rev-vdW-DF2 gives BH2 adsorbed on Mo(110) precovered with 10.7 F per nm² (1.12 nm² cell) (remark: the layer rearranges into a higher form than its reference, and a lower one may exist; the layer has a lower arrangement that the search missed) a net Bader charge on the adsorbate of -0.62 e, a work function change on adsorption of 0.24 eV and a highest harmonic wavenumber of the adsorbate of 2369 cm-1.
B3LYP-D4/C-PCM gives the transition state in the aqueous oxidation of the Si-Si bond of SiH(SiH3)2-SiH3 (a cluster model of silicon) by peracetic acid with HF (3 further explicit waters, etchant at 1 mol/L, its parts already together, one-step oxidation; at this point: 2 Si-O bonds form, Si-Si breaks, O-O breaks and 2 H transfers) a Si-Si distance (bond to the leaving group) of 2.444 Å, a magnitude of the imaginary frequency of 513 cm-1, a Si-O distance (forming bond) of 2.636 Å and an angle between the forming bond and the bond to the leaving group of 43 degrees.
HSE06 on r2SCAN geometries predicts that an O atom (bonded to 4 In; to 3 In without the defect; 3.81 Å from the defect) at an O vacancy (charge +2; the missing O was bonded to 4 In; nearest metals In at 2.0 Å, In at 2.1 Å, In at 2.3 Å, In at 2.6 Å and In at 3.4 Å) in amorphous In-Zn oxide (In:Zn = 2:1) (remark: such values missed their lab check; a learned potential made the glass) has a quadrupole coupling C_Q of ¹⁷O of 1.48 MHz.
DFT (r2SCAN) gives S replacing As at a full screw dislocation in cubic GaAs (F$\bar{4}$3m) (Burgers vector 1/2⟨110⟩, line along ⟨110⟩, core structure: glide set, reconstructed with a double period, one defect per 16.0 Å of line) (remark: not checked against measurements) a transition level above the bulk valence band (+1/-1, at the core) of 0.40 eV.
r2SCAN-D4//PBE0-D3(BJ) gives the gas-phase reaction NbF3 → NbF2 + F (remark: not checked against measurements; a ground state's spin is unsure) a reaction enthalpy at 298 K of 556.9 kJ/mol.
PBEsol ΔSCF on r2SCAN+rVV10 geometries gives a C atom (in C4H10Al; bonded to 2 H, C and Al; one of 2 alike) of reacted AlEt3 (split into C4H10AlCl (with Cl from the slab, with no bond to the surface) and C2H5 (on Si)) on Si(100)-(2×1), with one Cl on each dimer atom (coverage 0.85 per nm²) (remark: not checked against measurements; other products may be lower) a core-level C 1s binding-energy shift (relative to C bonded to 2 H, C and Al in gaseous AlEt3) of -1.02 eV.
r2SCAN-D4//ωB97X-D3(BJ) gives the gas-phase dissociative ionization e⁻ + SO → S⁺ + O + 2 e⁻ (remark: not checked against measurements) a thermochemical threshold energy at 0 K of 16.02 eV.
ωB97M-V//ωB97X-D3(BJ) predicts that the breakup of free TiF(NH$_2$)⁺ into the NH$_2$⁺ fragment ion and its neutral partner TiF (remark: not checked against measurements) has a dissociation energy at 0 K of 8.12 eV.
r2SCAN with semicore states gives an In atom (bonded to 5 O at 2.04 to 2.28 Å) in amorphous InGaZnO4 of low density (5.24 g/cm³) (defect-free, quenched sample 2) (remark: such values missed their lab check, which had only other elements; a learned potential made the glass) a quadrupole coupling C_Q of ¹¹⁵In of 152 MHz.
PBE0-D3(BJ)//ωB97X-D3(BJ) predicts that gaseous MoCl (name: molybdenum monochloride) (remark: not checked against measurements) has a vertical ionization energy of 8.19 eV, an adiabatic ionization energy of 8.14 eV and a vertical electron affinity of 0.97 eV.
RPBE gives Sc at the Σ11 STGB (boundary plane (113), tilt axis [1$\bar{1}$0]) in fcc Rh (solute coverage 1.19 atoms/nm²) (remark: the same calculation in r2SCAN missed its lab check) a segregation energy from its most stable site in bulk Rh (negative if bound) (most stable site) of -0.24 eV.
r2SCAN+rVV10 predicts that the reaction Me* + H* → CH4 (ligand's removal by adsorbed hydrogen; following CH4 → Me* + H*) on bare Ru(0001) (1.01 nm² cell) (remark: not checked against measurements) has an activation barrier of 1.18 eV and a reverse barrier (from the adsorbed products) of 0.64 eV.
HSE06 (relaxed in HSE06) predicts that substitutional Cl at the O site in a-InGaZnO with In:Ga:Zn = 1:1:4 (at an O position whose bonds measured 1.85 and 1.85 Å to Ga and 1.92 Å to Zn before the defect was introduced) (remark: a learned potential made the glass; not checked against measurements; one site in one model) has a reaction energy of filling the O vacancy (negative if favourable) (from ½Cl2, charge 0 when empty and +1 when filled, Fermi level at the conduction band minimum) of -1.63 eV and a reaction energy of filling the O vacancy (negative if favourable) (from ½Cl2, charge +2 when empty and +1 when filled, Fermi level at the conduction band minimum) of -1.96 eV.
DFT (PBEsol) gives Ta (Im-3m) (under a constant hydrostatic tension of 2 GPa, in tension along [111], other stresses relaxed, stress and strain counted from the hydrostatic state) a true tensile stress (at 1% tensile strain) of 2.00 GPa, a true tensile stress (at 2.5% tensile strain) of 4.79 GPa, a true tensile stress (at 5% tensile strain) of 8.75 GPa, a true tensile stress (at 7.5% tensile strain) of 11.1 GPa, a true tensile stress (at 8.1% tensile strain) of 11.2 GPa and a true tensile stress (at 8.8% tensile strain) of 11.3 GPa.
ωB97X-D3(BJ) gives gaseous SrMe2⁺ (doublet, cation of: dimethylstrontium) a zero-point energy of 1.773 eV.
a collision-limit estimate on ωB97M-V//PBE0-D3(BJ) with Lindemann falloff gives the gas-phase reaction MoO2F → MoO2 + F (remark: not checked against measurements) a log10 of an upper bound on the rate constant in s⁻¹ (300 °C, in 100 Pa of N2) of -37.8.
PBEsol ΔSCF on HSE06 geometries gives a Hf atom (bonded to 6 O at 1.92 to 2.20 Å; 5.3 Å from the defect's centre; 1.2 Å into the monoclinic HfO2 from the interface) at interstitial H (charge +1; 1.5 Å into the amorphous SiO2 from the interface) in a stack of monoclinic HfO$_2$(001) film on an amorphous SiO$_2$ substrate (remark: atoms' shifts narrowly missed their lab check; one small model of the interface; the frozen core made Hf's shifts 21% too large in test molecules) a core-level Hf 4f binding-energy shift (relative to the mean line inside the monoclinic HfO2 without the defect) of -0.04 eV, an initial-state part of the Hf 4f shift (relative to the mean line inside the monoclinic HfO2 without the defect) of -0.22 eV and a final-state (screening) part of the Hf 4f shift (relative to the mean line inside the monoclinic HfO2 without the defect) of 0.18 eV.
RPBE//rev-vdW-DF2 gives NH2 adsorbed on N-terminated ε-TaN(10-11) (remark: the same calculation in rev-vdW-DF2 missed its lab check) a formation energy (against NH3(g) and H2(g)) of -1.45 eV.
ωB97M-V//ωB97X-D3(BJ) predicts that the gas-phase dissociation Si(O)MeF⁻ → SiMeF⁻ + O (remark: not checked against measurements) has a dissociation energy at 0 K of 6.55 eV.
B3LYP-D4/C-PCM with no outer waters predicts that [Zn(C$_2$H$_3$O$_3$)(H$_2$O)$_4$]+ in water (octahedral, singlet, ligand bound by 1 alcohol OH and 1 carboxyl O, protonated at coordinated alcohol O; ligand, in any protonation state: glycolate) has a O-H bond length of the most positive H of 0.971 Å, a zero-point energy of 403.3 kJ/mol and a coordination number of Zn of 6.
transition-state theory on RPBE//r2SCAN+rVV10 predicts that the reaction SiHCl3(g) → SiHCl2* + Cl* (dissociative adsorption) at the two atoms of one dimer (bare Si and bare Si) on H-precovered Si$_{0.25}$Ge$_{0.75}$(001)-(2×1), reaction site excepted (surface cell area 2.51 nm²) (remark: r2SCAN+rVV10 missed its lab check on barriers; one random arrangement of the alloy) has a log10 of the rate of crossing the barrier in s⁻¹ (from the gas at 1 Torr, per free site, 300 °C) of -3.6, a log10 of the rate of crossing the barrier in s⁻¹ (from the gas at 1 Torr, per free site, 400 °C) of -2.9 and a log10 of the rate of crossing the barrier in s⁻¹ (from the gas at 1 Torr, per free site, 500 °C) of -2.3.
DFT (r2SCAN) predicts that an O atom (bonded to 3 Ga; 3.56 Å from the defect) at interstitial H (charge +1; as a hydroxyl; nearest metals Ga at 2.4 Å, Ga at 2.5 Å, Ga at 2.6 Å, Ga at 2.6 Å and Ga at 2.7 Å) in amorphous-phase Ga$_2$O$_3$ (remark: such values missed their lab check; a learned potential made the glass) has a quadrupole coupling C_Q of ¹⁷O of 5.01 MHz and a field-gradient asymmetry η of 0.65.
RPBE//rev-vdW-DF2 gives the reaction 4/3 CoAl(s) + [CoCl2]2(g) → 4/3 AlCl3(s) + 10/3 Co(s) (remark: this method missed its lab check, putting depositions too far uphill) an electronic reaction energy of -3.30 eV, a reaction free energy with each gas at 1 bar (200 °C) of -1.94 eV, a reaction free energy with each gas at 1 bar (300 °C) of -1.68 eV and a reaction free energy with each gas at 1 bar (400 °C) of -1.41 eV.
r2SCAN+rVV10 gives the AbA-BcB stacking configuration of an R-type WS$_2$-on-MoS$_2$ bilayer (site order bottom to top, uppercase = anion, coherently strained layers) (remark: not checked against measurements) a valence band maximum relative to the vacuum above (at Γ) of -5.613 eV, a share of the valence band maximum on layer 1 from the bottom of 37 %, a share of the valence band maximum on layer 2 from the bottom of 63 %, a conduction band minimum relative to the vacuum above (at K) of -4.410 eV, a share of the conduction band minimum on layer 1 from the bottom of 100 % and a share of the conduction band minimum on layer 2 from the bottom of 0.00 %.